DFT results

Formula & Space group & Theory & Electronic density of states N(E$_{F}$) with SO coupling [per eV per atom] \\
\hline
TaNi$_{9}$As$_{2}$ & P4/mmm, #123 & DFT-r2SCAN & 0.48 \\